Crystal; Symmetry; Case; Theory; Remark; Result
infinite-layer SrCuO2; #123; As at the Cu position, substituted fraction x = 1/8; EV93; -; DOS within ~0.4 eV of E_F 0.196 states/eV per atom
MgInAl; #107; neutral vacant In site, calculated in a cell of 27 atoms; DFT-LDA; -; DOS within ~0.4 eV of E_F 0.448 states/eV per atom
Hf3TiC2S2; P3m1; -; OFR2; -; DOS within ~0.4 eV of E_F 0.246 states/eV per atom
NbPt9Ga2; #123; Cd at the Ga position, substituted fraction x = 1/4; r2SCAN+SOC; -; DOS within ~0.4 eV of E_F 0.473 states/eV per atom
W2Mo13; #2; neutral vacant W site, calculated in a cell of 30 atoms; HSE03; -; DOS within ~0.4 eV of E_F 0.524 states/eV per atom
SrGe3; #139; Si at the Ge position (site 2 of 2), substituted fraction x = 1/24; r2SCAN meta-GGA; -; DOS within ~0.4 eV of E_F 0.376 states/eV per atom
Ti4CuAl5; #156; neutral vacant Al site (site 5 of 5), calculated in a cell of 40 atoms; DFT (PBEsol); -; DOS within ~0.4 eV of E_F 0.793 states/eV per atom
Pd4Ag3; #71; -; DFT (PBEsol); -; "DOS within ~0.4 eV of E_F 0.920 states/eV per atom; isotropic shear modulus μ (Hill approximation) 54.51 GPa; Hill Young's modulus E_H 147.2 GPa; polycrystalline Poisson's ratio ν (Hill average) 0.350; longitudinal wave velocity of the polycrystalline aggregate 4.523 km/s; transverse wave speed c_T in a polycrystalline solid 2.171 km/s"
La3Pt4Ga4; C2/m; -; r2SCAN+SOC; -; DOS within ~0.4 eV of E_F 0.464 states/eV per atom
Y5Mo2S12; #12; -; DFT-LDA; doubtful: a missing or small moment may come from starting with too little spin, or none; DOS within ~0.4 eV of E_F 0.329 states/eV per atom
ZrNiSi; P4/nmm; Cu substituting for Ni, 1 in 8; BLYP; -; DOS within ~0.4 eV of E_F 0.606 states/eV per atom
Pd3In4; C2/m; -; r2SCAN meta-GGA; -; DOS within ~0.4 eV of E_F 0.389 states/eV per atom
Co3NiSiGe; #31; neutral Ni-on-Co antisite defect (next to 5 Co, 3 Ge, 3 Ni and 2 Si), calculated in a cell of 24 atoms; DFT (PBEsol); -; "DOS within ~0.4 eV of E_F 0.849 states/eV per atom; spin polarisation near the Fermi level -23.36 %; net magnetic moment of the simulation cell (spin only) 5.833 μB; highest spin moment of any atom 0.642 μB"
Ta4NbN5; Cm; -; HSEsol; -; DOS within ~0.4 eV of E_F 0.028 states/eV per atom
Zr6PdBi2; #157; neutral vacant Zr site (13-fold site), calculated in a cell of 27 atoms; r2SCAN meta-GGA; -; DOS within ~0.4 eV of E_F 0.839 states/eV per atom
MnNi6Zn; #187; neutral vacant Ni site (site 2 of 2), calculated in a cell of 24 atoms; HSE06 hybrid DFT; -; "DOS within ~0.4 eV of E_F 0.297 states/eV per atom; spin polarisation near the Fermi level -26.48 %; net magnetic moment of the simulation cell (spin only) 23.65 μB; highest spin moment of any atom 4.019 μB"